Formula, Space group, System, Theory, Calculated minimum direct band gap [eV], observed
GaSbBr6, -, "sheet, +6% in-plane biaxial strain", PBEsol+D3(BJ), 2.345, -
TeI2, P42/mnm, -, PBE0, 2.170, -
InGa2AlO6, R3, +2.4% (0001) biaxial strain, HSE06@PBE, 3.985, -
InGaSeTe, R3m, -, GGA-PBEsol, 0.225, -
GeSi7, P-43m, -1.2% (001) biaxial strain, GFN1-xTB (tight binding), 0.182, -
GeBi2Te4, R-3m, -3% (0001) biaxial strain, HSE, 1.109, unstrained GeBi2Te4 (R-3m): band gap = 0.18 eV
ScInN2, R-3m, at a pressure of 4 GPa, GGA-PBEsol, 2.713, -
Zn6S5Se, P-4m2, -, r²SCAN, 2.533, -